Computed values

MoNbW₆ (space group P4/mmm)
functional: EV93
electronic DOS in a window of about ±0.4 eV centered on the Fermi energy: 0.415 states/eV per atom

As₂CaCu₆ (space group P4/mmm), neutral vacant copper site (VCu) (14-fold site), 36-atom supercell
functional: PBEsol
electronic DOS in a window of about ±0.4 eV centered on the Fermi energy: 0.346 states/eV per atom

Nb3W3PtAl (space group R3)
functional: N12-SX
electronic DOS in a window of about ±0.4 eV centered on the Fermi energy: 0.772 states/eV per atom

SSbTi₂ (space group R3m), germanium-on-antimony substitution (GeSb), 1 out of 16
functional: LDA
electronic DOS in a window of about ±0.4 eV centered on the Fermi energy: 0.687 states/eV per atom